When an ordered monolayer of the phosphonic acid C6H6F9O3P (R-PO(OH)2 → RPO3H* + ½ H2, R = 1H,1H,2H,2H-perfluorohexyl) on bare Mo(110) (3.58 molecules per nm², 1 per cell) is calculated with r²SCAN+rVV10 on rev-vdW-DF2 geometries (remark: not checked against measurements), the ΔE_rxn per molecule (vs uncoated surface + gas, negative if favourable) is -3.36 eV and the work function of the unfunctionalized surface is 4.76 eV.